NaCuHfSe2S in Cmcm was studied in r²SCAN shifted to the HSE06 gap, where its calculated E_onset − E_g equals 0.15 eV, its absorption threshold for vertical transitions at α = 10 μm⁻¹ equals 2.59 eV, its direct optical absorption coefficient α at λ = 589 nm equals 6.2 per μm and its η_max of an ideal 0.5 μm thick solar cell (direct transitions only) equals 28.8 %.

Within r²SCAN, TiPdPtCu in I-4m2 is found to have a formation enthalpy of -0.69 eV/atom.

PdIBr4 in P-1 was studied in r²SCAN+rVV10, where its Bader volume averaged over Pd sites equals 15.5 Å^3, its Bader volume averaged over I sites equals 40.7 Å^3 and its Bader volume averaged over Br sites equals 33.1 Å^3.

ZnBeSe2 in Cm was studied in r²SCAN, where its elastic modulus c46 equals -2.9 GPa.

Within r²SCAN+rVV10, AgGe3Te4 in Pm is found to have a 4d-projected electron count per Ag site in the occupied bands of 9.8, an Ag 4d-band center vs. E_F (occupied states) of -4.36 eV, a 4s-projected electron count per Ge site in the occupied bands of 1.8, a Ge 4s-band center vs. E_F (occupied states) of -7.55 eV, a 4p-projected electron count per Ge site in the occupied bands of 2.3 and a 5s-projected electron count per Te site in the occupied bands of 1.8.

Within r²SCAN, LaAgZn in Pnma is found to have a main component V_zz of the EFG tensor at La of 6.43 ×10²¹ V/m², a η of the EFG at La of 0.46, an unsigned quadrupole coupling constant (QCC) of La of 32.1 MHz, a highest nuclear quadrupole resonance frequency of lanthanum of 6.72 MHz, a main component V_zz of the EFG tensor at Ag of 10.7 ×10²¹ V/m² and a η of the EFG at Ag of 0.03.

MnZrV2O6 in P1 was studied in r²SCAN+U, where its energy separation between the spin-up and spin-down valence band maxima equals 0.82 eV and its absolute difference between majority- and minority-spin CBM energies equals 0.98 eV.

Within r²SCAN+rVV10, C4H6S4 in P21/c is found to have a formation enthalpy of 0.01 eV/atom.